DFT results

The (100) surface of AlBAs2 (P-4m2) (16.4 Å film) was studied in r²SCAN, where its conduction band minimum below the vacuum level equals 4.5 eV.